Calculated properties

amorphous SiO2 with 4.1 OH per nm², reaction [C4H7O2]* + HfCp(NMe2)3 → NMe2* + [C4H7O2]Hf(C5H5)(NMe2)2 (HfCp(NMe2)3 = (cyclopentadienyl)tris(dimethylamido)hafnium) at a full inhibitor layer of butanoic acid (bound by nPrCOOH + OH* → C4H7O2* + H2O; 3.4 per nm²), less one molecule per cell,, 1.45 nm² cell; r2SCAN+rVV10 (remark: not checked against measurements; a higher saddle may lie on the way; an unconfirmed saddle; one patch of a glass that a learned potential made; the slab has a lower form); ETS relative to the separated reactants 0.47 eV; Ea from the adsorbed state 1.68 eV